Calculated properties

N12 run on hexagonal YNiP (P63/mmc, no. 194), neutral interstitial carbon atom (C(i)), 36-atom cell finished: electronic density of states near the Fermi level (within about 0.4 eV) = 0.485 states/eV per atom
rVV10 run on tetragonal TaPd(100) slab (P4/nmm, no. 129), 6.6 Å film finished: work function φ = 4.35 eV
HSE06 run on rhombohedral SrAu3(11-20) slab (R-3m, no. 166), 7.0 Å film finished: work function φ = 3.93 eV
r2SCAN run on A15 Nb3Bi finished: electronic density of states near the Fermi level (within about 0.4 eV) = 0.579 states/eV per atom
r²SCAN+rVV10 run on tetragonal TiWMo2Si8 (P4/mmm, no. 123), substitutional silver impurity at the molybdenum site (Ag(Mo)), 1 in 8 finished: substitution energy E_sub = 4.40 eV
WC run on La3CrAlS7 (P63), neutral O interstitial, 24-atom cell finished: M_tot per cell = 8 μ_B, highest spin moment of any atom = 3.453 μ_B
HSE06 run on orthorhombic ordered Cd0.2Zn0.8O (Imm2, no. 44), substitutional arsenic impurity at the oxygen site (As(O)) (next to 2 Cd and 2 Zn), 1 in 15 finished: lattice parameter along the a axis = 3.280 Å, unit-cell edge length b = 17.20 Å, c = 4.673 Å, average of the 4 shortest interatomic distances from the doping site = 2.473 Å, relative change in mean atomic volume = 3.902 %
PBEsol run on orthorhombic Pd4Te(010) slab (Fdd2, no. 43), 6.6 Å film finished: surface formation energy = 1.24 J/m^2
r²SCAN+SOC run on tetragonal Sc2Pd8Te (P4/mmm, no. 123), neutral antisite palladium on the scandium sublattice (Pd(Sc)), 33-atom cell finished: electronic density of states near the Fermi level (within about 0.4 eV) = 0.440 states/eV per atom
PBEsol run on Sn5Se4 (P21/c), (010) surface, 11.4 Å film (remark: doubtful: the gap is so narrow that the bands may be crossed or inverted) finished: computed band gap Eg = 0.07 eV
HSE06 run on hexagonal Y4SnC2Bi(11-20) slab (P-6m2, no. 187), 5.4 Å film finished: electronic density of states near the Fermi level (within about 0.2 eV) = 0.377 states/eV per atom
PBEsol run on rhombohedral Nb2WTiC4(11-20) slab (R3m, no. 160), 4.6 Å film finished: work function φ = 4.20 eV